Calculated properties

Q: What does GGA-PBEsol give for Cu<sub>3</sub>Al<sub>5</sub> (space group Amm2)?
A: The volume per atom is 14.1 Å³/atom.

Task: estimate the HSE06 hybrid DFT result for ordered AlW<sub>0.5</sub>Mo<sub>0.5</sub> (space group Fm-3m).
Answer: volume per atom 14.9 Å³/atom